DFT results

Compound, Space group, System, Method, Electron affinity [eV]
2H-PbI₂, -, "free-standing 2D crystal, 2 layers", PBE+D3(BJ), 3.81
(010)-oriented MgSrF₄ surface, Cmc2₁, 22.1 Å film, PBE+D3(BJ), 1.61
(100)-oriented Al₅P₃As₂ surface, Imm2, 7.9 Å film, r2SCAN meta-GGA, 4.17
InGaAlN3, P21, "(001) surface, 14.6 Å film", HSE06@PBE, 3.97